Simulation summary

LAK ΔSCF on r2SCAN geometries predicts that an In atom (with a share of the trapped electrons; neighbours O at 2.13, 2.13 and 2.22 Å; nearest metal Zn at 2.64 Å; 1.95 Å from the defect) at an O vacancy holding one H (charge -1; as H on metal; the missing O was bonded to 1 In, 1 Ga and 1 Zn; nearest metals In at 2.0 Å, Zn at 2.0 Å, Ga at 2.0 Å, Ga at 3.0 Å and Zn at 3.7 Å) in reduced-density amorphous InGaZnO4 (ρ = 4.75 g cm⁻³) (remark: not checked against measurements; a learned potential made the glass; it may ionize in a larger cell; metals trap two of the electrons, and in HSE06 such forms are almost never as stable as charge +1; without the cell's charged background, about 0.2 eV higher per unit of positive charge) has a core-level In 3d binding-energy shift (relative to its element's mean in the defect-free film) of -1.12 eV. DFT-PBEsol gives a 2-atom Pd cluster on Ru(0001) (lowest form found, unreacted with the surface) (remark: the same calculation in r2SCAN+rVV10 missed its lab check) a binding energy per atom against isolated adatoms (positive if bound) of 0.13 eV, an energy to detach one atom as an isolated adatom of 0.25 eV, an energy per atom relative to the bulk metal of 0.21 eV and a binding energy per atom against free atoms (positive if bound) of 4.23 eV. PBE0-D3(BJ)//ωB97X-D3(BJ) gives the gas-phase ion-pair formation e⁻ + SiF4(PMe3) → SiF4⁻ + PMe3⁺ + e⁻ (remark: not checked against measurements) a thermochemical threshold energy at 0 K of 8.12 eV. ωB97X-D3(BJ) predicts that gaseous Ti(NH2)2 (name: diamidotitanium) has a Ti-N distance (center to ligand) of 1.926 Å and a N-Ti-N angle of 131 degrees. PBE0-D3(BJ)//ωB97X-D3(BJ) predicts that NH2⁻ formation from TaO(NH2)2 by gas-phase DEA with loss of neutral TaO(NH2) (remark: not checked against measurements) has a thermochemical threshold energy at 0 K of 4.07 eV. HSE06 + one-dimensional multiphonon theory predicts that the Rh_Hf defect in monoclinic hafnium dioxide (overall spin moment 1 μB when the defect charge is -2, 0 μB when it is -3, metastable arrangement when it is -2) (remark: depends on where the coupling is taken; such values missed their lab check badly, and real capture can be far faster) has a direct multiphonon capture cross-section at 300 K (electron capture at charge -2) of 4.1e-23 cm², a direct multiphonon capture cross-section at 150 K (electron capture at charge -2) of 1.5e-24 cm², a direct multiphonon capture cross-section at 450 K (electron capture at charge -2) of 2.4e-22 cm², a direct multiphonon capture coefficient at 300 K (electron capture at charge -2) of 3.8e-16 cm³/s and an activation energy of the capture cross-section near 300 K (electron capture at charge -2) of 0.12 eV. rev-vdW-DF2//r2SCAN+rVV10 gives an inhibitor layer of (dimethylamino)trimethylsilane (bound by SiMe3(NMe2) + H* → SiC3H9* + C2H7N) on OH-terminated amorphous SiO2 (4.1 OH nm⁻²) (lateral cell area: 1.45 nm²) (remark: r2SCAN+rVV10 missed its lab check on layers' densities and losses; one patch of a glass that a learned potential made; the slab has a lower form) a reaction energy per added molecule (from 0 to 0.7 per nm²) of -0.97 eV, a reaction energy per added molecule (from 0.7 to 1.4 per nm²) of -1.00 eV, a reaction energy per added molecule (from 1.4 to 2.1 per nm²) of -0.71 eV, a reaction energy per added molecule (from 2.1 to 2.8 per nm²) of -0.53 eV and a reaction energy per added molecule (from 2.8 to 3.4 per nm²) of -0.02 eV. ωB97M-V//ωB97X-D3(BJ) predicts that Br-atom loss on electron ionization of gaseous AsClBr (products: AsCl⁺ + Br + 2 e⁻) (remark: not checked against measurements) has a thermochemical threshold energy at 0 K of 11.41 eV. ωB97M-V//ωB97X-D3(BJ) predicts that gaseous BrCl (name: bromine monochloride) (remark: not checked against measurements) has a vertical ionization energy of 10.88 eV, an adiabatic ionization energy of 10.79 eV, a vertical electron affinity of 1.04 eV and an adiabatic electron affinity of 2.54 eV. harmonic transition-state theory on optB88-vdW//rev-vdW-DF2 gives the surface reaction AlH3Cl* → AlH2Cl* + H* on the Al-terminated γ-TiAl(110) surface (remark: the same calculation in rev-vdW-DF2 missed its lab check on barriers; a bond is so stretched that an adsorbate may be little more than its pieces) a log10 of the forward rate constant in s⁻¹ (200 °C) of 11.7, a log10 of the forward rate constant in s⁻¹ (300 °C) of 11.9, a log10 of the forward rate constant in s⁻¹ (400 °C) of 12.1 and a log10 of the backward rate constant in s⁻¹ (300 °C, per site at unit coverages) of 9.9. DFT (r2SCAN) predicts that nitrogen incorporated in place of oxygen in an amorphous oxide of In, Ga and Zn in the atomic ratio 1:2:1 (EF − E_CBM = 0, vs. ½N2 and ½O2) (remark: a learned potential made the glass; not checked against measurements, and a related check on crystals missed) has a standard deviation over sites of the formation energy (charge +1) of 0.52 eV and a standard deviation over sites of the formation energy (charge -1) of 0.31 eV. ωB97X-D3(BJ) predicts that gaseous TeCl2 (name: tellurium dichloride) has a zero-point energy of 0.058 eV.